Computed values

DFT-PBEsol predicts that a (100)-oriented film of Y2HfGa2 (about 14 Å thick (on the ordered crystal's own axes)) has a computed electronic band gap of 0.0 eV.